First-principles data

Formula; Space group; Case; Theory; Result
ZrW3TiC5; R3m, no. 160; (0001) plane strained biaxially by -1.2%; PBEsol; "lattice constant a 3.077 Å; lattice constant c 38.46 Å; density 11.86 g/cm³; mean distance to the nearest neighbour 2.168 Å; shortest distance from Zr to its first shell of neighbours 2.264 Å; longest distance from Zr to its first shell of neighbours 2.295 Å"
indium arsenate; P3121, no. 152; (0001) plane strained biaxially by +1.6%; PBEsol; "lattice constant a 5.137 Å; lattice constant c 12.07 Å; density 4.581 g/cm³; mean distance to the nearest neighbour 1.773 Å; shortest distance from O to its first shell of neighbours 1.720 Å; longest distance from O to its first shell of neighbours 1.720 Å"
NaLiCu2Se2; P4mm, no. 99; -; PBEsol; "lattice constant a 3.914 Å; lattice constant c 6.780 Å; density 5.037 g/cm³; mean distance to the nearest neighbour 2.605 Å; shortest distance from Li to its first shell of neighbours 2.798 Å"
Hf2ZrTiO8; Pmm2, no. 25; -; PBEsol; "lattice constant a 3.525 Å; lattice constant b 3.526 Å; lattice constant c 10.31 Å; density 8.086 g/cm³; mean distance to the nearest neighbour 2.021 Å"